DFT results

We ran DFT-r2SCAN on MgO<sub>6</sub>Ru<sub>2</sub> in #136 and found that its number of 4d electrons per ruthenium atom in filled states is 5.6, its Ru 4d-band center vs. VBM (occupied states) is -4.47 eV, its number of 2p electrons per oxygen atom in filled states is 4.9 and its O 2p-band center vs. VBM (occupied states) is -3.76 eV.

When Ca<sub>6</sub>In<sub>2</sub>NO in #225 is calculated with DFT-r2SCAN, the number of 2p electrons per nitrogen atom in filled states is 4.9 and the nitrogen 2p band centre (filled states only, Fermi level at zero) is -1.96 eV.

We ran DFT-r2SCAN on Ca<sub>2</sub>CrNi<sub>3</sub>P<sub>4</sub> in #115 and found that its number of 3d electrons per chromium atom in filled states is 5.1, its chromium 3d band centre (filled states only, Fermi level at zero) is -2.47 eV, its number of 3d electrons per nickel atom in filled states is 8.9, its nickel 3d band centre (filled states only, Fermi level at zero) is -2.54 eV, its number of 3p electrons per phosphorus atom in filled states is 4.0 and its phosphorus 3p band centre (filled states only, Fermi level at zero) is -4.32 eV.

When Rb2CeCu3Te5 in C2/m is calculated with r2SCAN+rVV10, the number of 4p electrons per rubidium atom in filled states is 6.0, the rubidium 4p band centre (filled states only, Fermi level at zero) is -11.42 eV, the number of 5d electrons per cerium atom in filled states is 2.2, the number of 4f electrons per cerium atom in filled states is 1.3, the cerium 4f band centre (filled states only, Fermi level at zero) is -0.37 eV and the number of 3d electrons per copper atom in filled states is 9.8.